Computed values

| Formula | Case | Functional | Remark | Result |
|---|---|---|---|---|
| reaction SiHCH₃* → CH₃* + SiH* on Ru/Si-terminated CsCl-type RuSi(110) | - | r2SCAN+rVV10//rev-vdW-DF2 | not checked against measurements | reaction energy (each species adsorbed separately) 0.99 eV |
| Ru(0001) + (2×2)-O_hcp at θ = 1/4 | reaction Ru(EtCp)2 → Ru(EtCp)* + EtCp* (Ru(EtCp)2 = bis(ethylcyclopentadienyl)ruthenium), 1.01 nm² surface unit cell | RPBE//r2SCAN+rVV10 | not checked against measurements | reaction energy (from the separated reactants to the adsorbed products, with the surface annealed) 1.76 eV |
| a-MgSiO₃ | reaction Si-O + H2O → Si-OH + H-O of one molecule with one Si-O bond, single representative site, bond length 1.61 Å, nearest neighbors 4 O for the attacked Si and 1 Si and 3 Mg for the leaving O, whose other bonds lie at 82°, 99° and 113° to the breaking bond | PBE0-D3(BJ) on r2SCAN+rVV10 geometries | the same calculation in r2SCAN+rVV10 missed its lab check on reaction energies; a learned potential made the glass; other bonds change too; the search is unsure in glasses with a metal; the attacked bond doesn't fully break | reaction energy (from the free gas and the empty glass, negative if favourable) 0.95 eV |
| amorphous MoO₃ slab with a surface OH density of 4.1 per nm², modeling the native oxide on molybdenum | reaction Mo(CO)6 → Mo(CO)5* + CO, 1.46 nm² surface unit cell | optB88-vdW//r2SCAN+rVV10 | not checked against measurements; one patch of a glass that a learned potential made | reaction energy (from the separated reactants to the separated products) 0.10 eV |
| the reaction SiHI2* → SiHI* + I* on Si-terminated PtSi(011) (axes b < a < c) | - | RPBE//rev-vdW-DF2 | not checked against measurements | reaction energy (each species adsorbed separately) -0.22 eV |
| BH₂Cl* → BHCl* + H* on Cu(111) | - | rev-vdW-DF2 | not checked against measurements | reaction energy (each species adsorbed separately) 0.31 eV |
| the reaction Ta(CH3O)* → Ta* + CH3O* on Al-terminated Al3Ta(110) | - | rev-vdW-DF2 | this method puts whole depositions too far uphill | reaction energy (each species adsorbed separately) 0.57 eV |
| Al–acac bond scission (Al(acac)(CH₃)* → Al(CH₃)* + acac*) over Al/Ni-terminated NiAl(110) | acac: acetylacetonate | optB88-vdW//rev-vdW-DF2 | this method puts whole depositions too far uphill | reaction energy (each species adsorbed separately) 0.88 eV |